Simulation summary

DFT (LDA) run on MgAg2GeSe4 (I-4) finished: CBM effective mass = 0.06 mₑ
DFT (PBEsol) run on Rb2In2SiGe3O12 (P1) finished: CBM effective mass = 0.34 mₑ
r2SCAN+D3(BJ) run on Ga2AlB2P5 (Cm) finished: CBM effective mass = 0.33 mₑ
hybrid DFT (HSE06) run on GdScCu2O2Te2 (P4mm) finished: CBM effective mass = 0.82 mₑ
DFT (r2SCAN) run on Pb3TeO4I2 (Amm2) finished: CBM effective mass = 0.42 mₑ
DFT (r2SCAN) run on Na2YAgI5Br (P1) (remark: doubtful) finished: CBM effective mass = 1.33 mₑ
DFT (PBEsol) run on Mg2Cd3Se2S3 (Cm) finished: CBM effective mass = 0.15 mₑ
DFT (r2SCAN) run on Rb2ScInBr6 (R-3) (remark: doubtful) finished: CBM effective mass = 1.19 mₑ
TASK run on RbPtO6I (P312) (remark: doubtful) finished: CBM effective mass = 1.94 mₑ
TM run on NaAg2BiBr4Cl2 (P1) finished: CBM effective mass = 0.94 mₑ
rVV10 run on PbSc2S4 (R-3m) finished: CBM effective mass = 1.89 mₑ
rVV10 run on PdSiS4 (C2/m) (remark: doubtful) finished: CBM effective mass = 0.42 mₑ